Within PBEsol, a (110) film of TiMoGe4 (about 8 Å thick (on the ordered crystal's own axes), with Al for the outermost Ge) is found to have an electron work function of 4.17 eV.